Computed values

r2SCAN ΔSCF on HSE06 geometries predicts that an O atom (bonded to 2 Si at 1.61 to 1.64 Å with an angle of 158°; 2.2 Å from the defect's centre; at the Si0.75Ge0.25/SiO2 interface at the channel's lower face) at a Si dangling bond (backed by two Ge and one O) with added S (charge -1; 0.9 Å into the amorphous SiO2 from the Si0.75Ge0.25/SiO2 interface at the channel's lower face) in a stack of HfO2 with an interfacial layer of SiO2 on Si0.75Ge0.25(001) strained to match silicon (remark: atoms' shifts narrowly missed their lab check; one small model of the interface; the alloy is an ordered stand-in) has a XPS binding-energy shift of O 1s from the same atom's defect-free value of -0.56 eV. LAK ΔSCF on r2SCAN geometries gives an O atom (of a hydroxyl; neighbours In at 2.12 Å (which has 6 O), In at 2.14 Å (6 O); H at 0.978 Å; 0.98 Å from the defect) at interstitial H (charge +1; as a hydroxyl; nearest metals Zn at 2.3 Å, In at 2.5 Å, In at 2.6 Å, In at 2.8 Å and In at 2.9 Å) in amorphous In-Zn oxide (In:Zn = 1:2) (remark: a learned potential made the glass; without the cell's charged background, about 0.2 eV higher per unit of positive charge) an O 1s core-level binding energy shift relative to the O average in the defect-free film of 1.07 eV. r2SCAN ΔSCF on HSE06 geometries gives an O atom (bonded to 1 H at 0.97 Å and 2 Hf at 2.00 to 2.30 Å; bonded to the added H; 0.2 Å into the monoclinic HfO2 from the interface) at interstitial H (charge +1; 0.5 Å into the amorphous SiO2 from the interface) in a stack of m-HfO2(001)/a-SiO2 heterostructure (remark: atoms' shifts narrowly missed their lab check; one small model of the interface) an O 1s BE shift vs. the mean BE inside defect-free m-HfO2 of 2.16 eV. PBEsol ΔSCF on r2SCAN+rVV10 geometries gives an O atom (in C5H7O2; bonded to C, and to 2 La of the surface) of reacted acetylacetone (enol) (split into C5H7O2 (on La) and H (on O)) on bare hexagonal La2O3(0001) (coverage 0.83 per nm²) (remark: its lab check passed, but had no case like this; the substrate's O line converged slowly; other products may be lower; a little less sure, as it converged slowly) an O 1s binding energy shift relative to the substrate peak of 2.76 eV. PBEsol ΔSCF on r2SCAN+rVV10 geometries gives an O atom (bonded to 2 H, and to Hf of the surface; donating an H bond to O) of intact adsorbed H2O on fluorinated (001) surface of monoclinic HfO2 with a bridging F coverage of 7.6 nm⁻² (areal coverage of 0.95 per square nanometer) (remark: not checked against measurements; one of several forms of this termination; the surface is metastable, as it has a lower form) an O 1s CLS relative to O coordinated to 2 H in an isolated H2O molecule of 0.03 eV. RPBE ΔSCF on r2SCAN+rVV10 geometries gives an O atom (bonded to Si and Ti of the surface) of reacted SOCl2 (split into S (on Si and Ti), O (on Si and Ti) and 2 × Cl (on Ti)) on pristine (001) facet of C54-type TiSi2 (areal coverage of 0.64 per square nanometer) (remark: not checked against measurements; the thin slab distorts; the surface is metastable, as it has a lower form; other products may be lower) a ΔBE(O 1s) vs. O bonded to S in SOCl2(g) (adsorbate-free surface work function Φ added) of -5.59 eV. r2SCAN ΔSCF gives an O atom (of a hydroxyl; neighbours Ga at 1.90 Å (which has 5 O), Zn at 1.95 Å (4 O), In at 2.65 Å (6 O); H at 1.002 Å; 1.0 Å from the defect) at interstitial H (charge -1; as a hydroxyl; nearest metals Ga at 2.4 Å, Ga at 2.5 Å, Zn at 2.5 Å, In at 2.7 Å and In at 2.7 Å) in amorphous mixed oxide of indium, gallium and zinc in the atomic proportions 3:2:1 (remark: a learned potential made the glass; it may ionize in a larger cell; metals trap two of the electrons, and in HSE06 such forms are almost never as stable as charge +1; without the cell's charged background, about 0.2 eV higher per unit of positive charge) an O 1s core-level binding energy shift relative to the O average in the defect-free film of 0.46 eV. HSE06 ΔSCF gives an O atom (bonded to 2 Al at 1.76 to 1.82 Å and 1 Ga at 1.96 Å; 0.9 Å into the amorphous Al2O3 from the interface) in a stack of bilayer of a-Al2O3 on top of a-InGaZnO4 (remark: atoms' shifts narrowly missed their lab check; one small model of the interface) a ΔEB(O 1s) referenced to the average line position inside the a-Al2O3 layer of -0.55 eV. HSE06 ΔSCF on r2SCAN+rVV10 geometries gives an O atom (in C2H2F3O2; bonded to C, and to Si of the surface) of reacted CF3COOH (turned into C2H2F3O2 (with H from the slab, on Si)) on Si(111), with one H on each top Si atom (coverage 0.87 per nm²) (remark: not checked against measurements; other products may be lower) an O 1s XPS chemical shift referenced to the O atom bonded to C in the free CF3COOH molecule of -2.67 eV. r2SCAN ΔSCF predicts that a hydroxyl's O at interstitial H (charge -1; with two electrons trapped on metals) in non-crystalline Ga-Zn oxide of metal composition Ga:Zn = 1:1 (remark: a learned potential made the glass; without the cell's charged background, about 0.2 eV higher per unit of positive charge; some sites may ionize in a larger cell; most sites include a lasting rearrangement of the glass) has an O 1s XPS binding-energy shift from the element's average in the defect-free film (mean over the 6 sites 3-fold coordinated by Zn) of 0.63 eV. r2SCAN ΔSCF on HSE06 geometries gives an O atom (bonded to 1 P at 1.63 Å and 1 Si at 1.63 Å with an angle of 126°; bonded to the added P; 4.4 Å into the amorphous SiO2 from the other interface) at a Si dangling bond (backed by three O) with P in place of the Si (charge 0; 5.9 Å into the amorphous SiO2 from the interface) in a stack of nitrided SiO2 on Si(001) (remark: atoms' shifts narrowly missed their lab check; one small model of the interface) an O 1s binding energy shift relative to the average inside the defect-free amorphous SiO2 of -0.29 eV. r2SCAN ΔSCF gives an O atom (neighbours Ga at 1.86 Å (which has 4 O), Zn at 1.96 Å (4 O), In at 2.07 Å (5 O)) in amorphous mixed oxide of indium, gallium and zinc in the atomic proportions 4:1:1 (defect-free, melt-quenched sample 7) (remark: not checked against measurements; a learned potential made the glass) an O 1s core-level binding energy shift relative to the O average in the defect-free film of 0.36 eV. r2SCAN ΔSCF gives an O atom (neighbours Zn at 1.94 Å (which has 3 O), Zn at 2.01 Å (4 O), Zn at 2.02 Å (4 O), Zn at 2.15 Å (4 O); 1.52 Å from the defect) at an O vacancy (charge +2; the missing O was bonded to 4 Zn; nearest metals Zn at 1.8 Å, Zn at 1.9 Å, Zn at 2.0 Å, Zn at 2.1 Å and Zn at 3.0 Å) in amorphous In-Zn oxide (In:Zn = 1:3) (remark: not checked against measurements; a learned potential made the glass; without the cell's charged background, about 0.2 eV higher per unit of positive charge) an O 1s core-level binding energy shift relative to the O average in the defect-free film of 0.56 eV. r2SCAN ΔSCF predicts that an O atom (of a hydroxyl; neighbours Zn at 1.95 Å (which has 4 O), Zn at 1.99 Å (4 O), Zn at 2.10 Å (4 O); H at 1.023 and 2.28 Å; 1.02 Å from the defect) at two interstitial H from a split H2 (charge 0; as one H on metal and a hydroxyl; the metals nearest to either H are In at 1.9 Å, Zn at 2.4 Å, Zn at 2.4 Å, Zn at 2.5 Å and Zn at 2.5 Å) in amorphous mixed oxide of indium, gallium and zinc in the atomic proportions 2:1:2 (remark: a learned potential made the glass) has an O 1s core-level binding energy shift relative to the O average in the defect-free film of 1.37 eV. r2SCAN ΔSCF on HSE06 geometries gives an O atom (bonded to 1 H at 0.97 Å, 1 Ga at 1.95 Å and 2 Zn at 2.02 to 2.10 Å; bonded to the added H; 2.4 Å into the amorphous InGa3Zn2O8 from the interface) at W on Ga's site with added H (charge +4; 2.5 Å into the amorphous InGa3Zn2O8 from the interface) in a stack of bilayer of a-Al2O3 on top of a-InGa3Zn2O8 (remark: atoms' shifts narrowly missed their lab check; one small model of the interface; includes a wider rearrangement of the stack; an unsure alignment; a lower structure may be missing) an O 1s binding energy shift relative to the average inside the defect-free amorphous InGa3Zn2O8 of 2.90 eV. PBEsol ΔSCF on HSE06 geometries gives an O atom (bonded to 1 H at 0.97 Å, 1 Si at 1.71 Å and 1 Ga at 2.00 Å; 1.7 Å from the defect's centre; 0.9 Å into the amorphous SiO2 from the interface) at a Ga dangling bond (backed by three N) with added H (charge +2; 0.3 Å into the amorphous SiO2 from the interface) in a stack of SiO2-covered GaN(1-100) (remark: atoms' shifts narrowly missed their lab check; one small model of the interface; the passivant doesn't stay bonded at the defect; a bond of the stack has broken; the defect has rebonded away from its first site) a XPS binding-energy shift of O 1s from the same atom's defect-free value of 4.13 eV, an initial-state term of ΔEB(O 1s) relative to the same atom in the defect-free model of 3.64 eV and a final-state (screening) contribution to the O 1s binding energy shift relative to the same atom in the defect-free structure of 0.49 eV. HSE06 ΔSCF on r2SCAN geometries predicts that the O atom (of those within 4 Å) whose 1s level changes most at an O vacancy (charge +2) in non-crystalline In-Zn oxide of metal composition In:Zn = 1:5 (remark: not checked against measurements; a learned potential made the glass; without the cell's charged background, about 0.2 eV higher per unit of positive charge; some sites aren't minima in HSE06; some sites include a lasting rearrangement of the glass) has a ΔEB(O 1s) relative to the O average in the defect-free film (mean of 25 sites) of 0.36 eV, a minimum ΔEB(O 1s) over 25 sites, referenced to the mean for O in the defect-free film of -0.68 eV, a shift in O 1s core-electron binding energy (ΔCEBE) from the O average of the film without defects, maximum of 25 sites of 0.92 eV, a ΔBE(O 1s) vs. the defect-free film's O mean, avg. of the 3 sites bonded to 2 In + 2 Zn of 0.19 eV, a ΔBE(O 1s) vs. the defect-free film's O mean, avg. of the 11 sites bonded to 1 In + 3 Zn of 0.38 eV and an O 1s XPS binding-energy shift from the element's average in the defect-free film (mean over the 9 sites 4-fold coordinated by Zn) of 0.37 eV. HSE06 ΔSCF gives an O atom (bonded to 4 Hf at 2.20 to 2.46 Å; 1.3 Å from the defect's centre; 3.0 Å into the amorphous HfO2 from the interface) at an O vacancy (charge +2; 3.7 Å into the amorphous HfO2 from the interface) in a stack of amorphous HfO2 on amorphous InGaZnO4 (remark: atoms' shifts narrowly missed their lab check; one small model of the interface; includes a wider rearrangement of the stack) an O 1s binding energy shift relative to the average inside the defect-free amorphous HfO2 of 1.06 eV. LAK ΔSCF on r2SCAN geometries predicts that an O atom (neighbours Ga at 1.83 Å (which has 4 O), Ga at 1.87 Å (4 O), Zn at 1.97 Å (4 O); 2.84 Å from the defect) at an O vacancy holding one H (charge +1; as H on metal; the missing O was bonded to 3 Ga; nearest metals Ga at 1.8 Å, Ga at 1.9 Å, Ga at 2.9 Å, Ga at 3.5 Å and Zn at 3.5 Å) in amorphous Ga-Zn oxide (Ga:Zn = 2:1) (remark: not checked against measurements; a learned potential made the glass; without the cell's charged background, about 0.2 eV higher per unit of positive charge) has an O 1s core-level binding energy shift relative to the O average in the defect-free film of 0.51 eV. HSE06 ΔSCF on r2SCAN+rVV10 geometries predicts that an O atom (bonded to C, and to Zr of the surface) of intact adsorbed benzaldehyde on hydroxylated monoclinic ZrO2(-111), with 4.5 bridging OH per nm² (coverage 0.75 per nm²) (remark: not checked against measurements; a bond of the surface opens) has a core-level O 1s binding-energy shift (relative to O bonded to C in gaseous benzaldehyde) of -2.01 eV. HSE06 ΔSCF on r2SCAN geometries predicts that an O atom (neighbours Ga at 1.91 Å (which has 4 O), Ga at 1.98 Å (5 O), In at 2.27 Å (6 O), In at 2.40 Å (3 O); 2.51 Å from the defect) at an O vacancy with one H 2.6 Å away (charge -1; as H on metal; the missing O was bonded to 2 In and 1 Ga; the metals nearest to the vacant site are In at 1.4 Å, In at 1.9 Å, Ga at 2.2 Å, In at 3.4 Å and In at 3.4 Å) in amorphous In-Ga oxide (In:Ga = 2:1) (remark: not checked against measurements; a learned potential made the glass; metals trap two of the electrons, and in HSE06 such forms are almost never as stable as charge +1; without the cell's charged background, about 0.2 eV higher per unit of positive charge) has an O 1s core-level binding energy shift relative to the O average in the defect-free film of 0.29 eV. r2SCAN ΔSCF on HSE06 geometries predicts that an O atom (bonded to 4 In at 2.08 to 2.21 Å; 2.0 Å from the defect's centre; 3.8 Å into the amorphous In2O3 from the interface) at an O vacancy (charge +2; 2.6 Å into the amorphous In2O3 from the interface) in a stack of bilayer of a-HfO2 on top of a-In2O3 (remark: atoms' shifts narrowly missed their lab check; one small model of the interface; includes a wider rearrangement of the stack) has an O 1s binding energy shift relative to the average inside the defect-free amorphous In2O3 of 0.42 eV. r2SCAN ΔSCF gives the Mg_Sc–Zr_Sc center in cubic scandium sesquioxide [No. 206] (charge 0, on the Sc site with 6 O at 2.12 Å and the Sc site with 6 O at 2.08 to 2.16 Å, atom: O with 1 Zr at 2.05 Å, 2 Sc at 2.10 to 2.17 Å and 1 Mg at 2.17 Å, 2.1 Å from the defect) (remark: such values missed their lab check) an EB(O 1s) − EB(O 1s, perfect crystal) of 0.17 eV, an initial-state O 1s binding-energy shift with respect to the pristine crystal of 0.12 eV and a screening contribution to the O 1s binding-energy shift with respect to the pristine crystal of 0.05 eV. LAK ΔSCF on r2SCAN geometries gives an O atom (of a hydroxyl; neighbours Ga at 1.89 Å (which has 4 O), Zn at 2.02 Å (4 O), Zn at 2.20 Å (5 O); H at 1.007 Å; 1.01 Å from the defect) at interstitial H (charge +1; as a hydroxyl; nearest metals Ga at 2.4 Å, Zn at 2.5 Å, Zn at 2.5 Å, Ga at 2.6 Å and Ga at 2.8 Å) in amorphous Ga-Zn oxide (Ga:Zn = 5:1) (remark: a learned potential made the glass; without the cell's charged background, about 0.2 eV higher per unit of positive charge) an O 1s core-level binding energy shift relative to the O average in the defect-free film of 1.29 eV. PBEsol ΔSCF on HSE06 geometries predicts that an O atom (bonded to 3 Ga at 1.82 to 1.98 Å; 4.4 Å from the defect's centre; 5.9 Å into the β-Ga2O3 from the interface) at an O vacancy with added 2 H (charge +4; 2.5 Å into the β-Ga2O3 from the interface) in a stack of Al2O3 (amorphous) on Ga2O3(-201) (β phase) (remark: atoms' shifts narrowly missed their lab check; one small model of the interface; the glass has partly ordered; includes a wider rearrangement of the stack; atoms move off their sites; the passivant doesn't stay bonded at the defect) has an EB shift of O 1s referenced to the mean line in β-Ga2O3 without the defect of 0.55 eV, an initial-state part of the O 1s shift (relative to the mean line inside the β-Ga2O3 without the defect) of 0.48 eV and a final-state (screening) part of the O 1s shift (relative to the mean line inside the β-Ga2O3 without the defect) of 0.07 eV. PBEsol ΔSCF on HSE06 geometries gives an O atom (bonded to 1 Si at 1.60 Å and 1 In at 2.15 Å with an angle of 130°; 4.0 Å from the defect's centre; 0.5 Å into the amorphous SiO2 from the interface) at an O vacancy with 2 N in place of 2 O beside it (charge 0; 1.3 Å into the amorphous InGaZnO4 from the interface) in a stack of simulation model 2 of a non-crystalline SiO2 layer over non-crystalline InGaZnO4 (remark: atoms' shifts narrowly missed their lab check; one small model of the interface; includes a wider rearrangement of the stack; atoms move off their sites; includes this model's interface dipole) an O 1s binding energy shift relative to the average inside the defect-free amorphous InGaZnO4 of 0.64 eV, a ΔE_init(O 1s) relative to the mean binding energy inside defect-free a-InGaZnO4 of -0.08 eV and an O 1s final-state shift, referenced to the mean peak position in the interior of the pristine amorphous InGaZnO4 of 0.72 eV. PBEsol ΔSCF on r2SCAN+rVV10 geometries predicts that an O atom (in C4H10AlO3; bonded to 2 O) of the adsorbed product of the step O-AlEt2* + O3 → O-AlEt(CH2CH2-OOOH)* (earlier: AlEt3 monomer binds at O-H and loses Et as C2H6) on hydroxylated α-Al2O3(0001), with 15.3 bridging OH per nm² (coverage 0.73 per nm²) (remark: not checked against measurements; the product may have lower forms; less sure, as electrons probably drifted into a level that the hole pulls down) has a core-level O 1s binding-energy shift relative to O bonded to 2 O in gaseous O3 of -8.22 eV.